DFT results

Crystal & Space group & Case & Functional & Remark & Result \\
\hline
Au$_4$Sc & C2/m, No. 12 & - & hybrid DFT (HSE06) & - & density of electronic states g(E) within roughly 0.4 eV on either side of the Fermi level 0.218 states/eV per atom \\
Zn2CdGe3As6 & C2 & - & HSEsol & - & density of electronic states g(E) within roughly 0.4 eV on either side of the Fermi level 0.044 states/eV per atom \\
Zn$_3$CaSr$_2$Ba$_6$ & Cmm2, No. 35 & - & WC & - & density of electronic states g(E) within roughly 0.4 eV on either side of the Fermi level 1.196 states/eV per atom \\
Ga7NAs6 & R3m & on the lattice of Ga7NP6 & hybrid DFT (HSE06) & - & density of electronic states g(E) within roughly 0.4 eV on either side of the Fermi level 0.026 states/eV per atom \\
TaVN2 & P321 & - & WC & - & density of electronic states g(E) within roughly 0.4 eV on either side of the Fermi level 0.298 states/eV per atom \\
C$_3$Si$_4$Ge$_7$ & R3m, No. 160 & - & DFT-LDA & - & density of electronic states g(E) within roughly 0.4 eV on either side of the Fermi level 0.098 states/eV per atom \\
Ti$_5$S$_2$Se$_6$Te$_2$ & P3m1, No. 156 & - & vdW-DF3-opt2 & - & density of electronic states g(E) within roughly 0.4 eV on either side of the Fermi level 0.449 states/eV per atom \\
V$_3$MoTi$_4$C$_4$ & R3m, No. 160 & - & r2SCAN+SOC & - & density of electronic states g(E) within roughly 0.4 eV on either side of the Fermi level 0.774 states/eV per atom \\
GaPdNb & Fmm2, No. 42 & - & DFT (PBEsol) & - & density of electronic states g(E) within roughly 0.4 eV on either side of the Fermi level 0.410 states/eV per atom \\
Y2Zr2Ir4AlGa & C222 & - & DFT (PBEsol) & - & density of electronic states g(E) within roughly 0.4 eV on either side of the Fermi level 0.687 states/eV per atom; ω$_{max}$(Γ) of the simulation cell 359.3 cm-1 \\
Mo$_2$Sn$_2$SSe$_7$ & P3m1, No. 156 & lattice fixed to that of Ti$_2$Mo$_2$SSe$_7$ & DFT (PBEsol) & - & density of electronic states g(E) within roughly 0.4 eV on either side of the Fermi level 0.340 states/eV per atom \\
Hf3TiPd2 & P4mm & - & DFT (r2SCAN) & - & density of electronic states g(E) within roughly 0.4 eV on either side of the Fermi level 0.659 states/eV per atom \\
Co$_4$Ti$_3$ZrSi$_4$ & I4mm, No. 107 & - & SCAN & - & density of electronic states g(E) within roughly 0.4 eV on either side of the Fermi level 0.623 states/eV per atom \\
Cu$_3$SrSO$_3$ & Pm, No. 6 & - & DFT (r2SCAN) & - & density of electronic states g(E) within roughly 0.4 eV on either side of the Fermi level 0.283 states/eV per atom; ω$_{max}$(Γ) of the simulation cell 535.3 cm-1 \\
Ir$_3$TiO$_8$ & R$\bar{3}$, No. 148 & - & hybrid DFT (HSE06) & - & density of electronic states g(E) within roughly 0.4 eV on either side of the Fermi level 0.332 states/eV per atom \\
Sn$_5$GeSi$_3$C$_3$ & Cm, No. 8 & - & PBEsol+D3(BJ) & - & density of electronic states g(E) within roughly 0.4 eV on either side of the Fermi level 0.123 states/eV per atom \\
ThGeSe & I4/mmm, No. 139 & - & optB86b-vdW & - & density of electronic states g(E) within roughly 0.4 eV on either side of the Fermi level 0.235 states/eV per atom \\
Al$_8$Au$_3$Ni & Pm$\bar{3}$m, No. 221 & - & hybrid DFT (HSE06) & doubtful & density of electronic states g(E) within roughly 0.4 eV on either side of the Fermi level 0.259 states/eV per atom \\
1T-niobium(IV) selenide & - & - & r2SCAN+D3(BJ) & - & density of electronic states g(E) within roughly 0.4 eV on either side of the Fermi level 0.539 states/eV per atom \\
AlGaZn$_2$Li & F222, No. 22 & - & r2SCAN+D3(BJ) & - & density of electronic states g(E) within roughly 0.4 eV on either side of the Fermi level 0.348 states/eV per atom \\
In$_3$Al$_3$Ni$_2$Co$_4$ & I4/mmm, No. 139 & - & hybrid DFT (HSE06) & - & density of electronic states g(E) within roughly 0.4 eV on either side of the Fermi level 0.293 states/eV per atom; DOS spin polarization near E$_F$ -27.56 %; maximum spin magnetic moment on a single atom 1.570 μ_B \\
Cu3Ge & P4/mmm & on the lattice of Pd3Ge & WC & - & density of electronic states g(E) within roughly 0.4 eV on either side of the Fermi level 0.363 states/eV per atom \\
SnPt$_5$ & P$\bar{1}$, No. 2 & - & SCAN+rVV10 & - & density of electronic states g(E) within roughly 0.4 eV on either side of the Fermi level 0.745 states/eV per atom \\
Ta4Nb3 & P6/mmm & - & hybrid DFT (HSE06) & doubtful: the k-mesh, or the interpolation on it, may be too coarse & density of electronic states g(E) within roughly 0.4 eV on either side of the Fermi level 0.704 states/eV per atom \\
Pt$_4$Sc$_4$Mg$_3$Li & P$\bar{1}$, No. 2 & - & DFT-LDA & - & density of electronic states g(E) within roughly 0.4 eV on either side of the Fermi level 0.613 states/eV per atom \\
MoCo & P4/mmm & - & PBEsol+SOC & - & density of electronic states g(E) within roughly 0.4 eV on either side of the Fermi level 0.816 states/eV per atom \\
Ag4Br2I5Cl & Cm & - & HISS & - & density of electronic states g(E) within roughly 0.4 eV on either side of the Fermi level 0.374 states/eV per atom \\
PtAg & P4/mmm, No. 123 & 3/3 superlattice & HSEsol+SOC & - & density of electronic states g(E) within roughly 0.4 eV on either side of the Fermi level 0.572 states/eV per atom \\
In$_3$Ni$_3$Rh$_3$ScY$_2$ & Imm2, No. 44 & - & DFT (PBEsol) & - & density of electronic states g(E) within roughly 0.4 eV on either side of the Fermi level 0.656 states/eV per atom; arithmetic mean of the Voigt and Reuss shear moduli 27.90 GPa; Young's modulus E in the Hill approximation 78.24 GPa; ω$_{max}$(Γ) of the simulation cell 235.8 cm-1; mixing energy relative to ScRhNiIn and YRhNiIn in the F$\bar{4}$3m structure 0.930 meV atom⁻¹; Poisson's ratio (Hill) 0.402 \\
Ni$_5$Au & Cmmm, No. 65 & - & PBEsol+SOC & - & density of electronic states g(E) within roughly 0.4 eV on either side of the Fermi level 1.538 states/eV per atom; maximum spin magnetic moment on a single atom 0.563 μ_B; maximum magnitude of the site-projected orbital moment 0.041 μ_B \\
Pd$_4$TiZrHf$_6$ & I4mm, No. 107 & - & vdW-DF-cx & - & density of electronic states g(E) within roughly 0.4 eV on either side of the Fermi level 0.705 states/eV per atom \\
RuIrNi2Si8 & P4/mmm & - & r2SCAN+SOC & - & density of electronic states g(E) within roughly 0.4 eV on either side of the Fermi level 0.268 states/eV per atom \\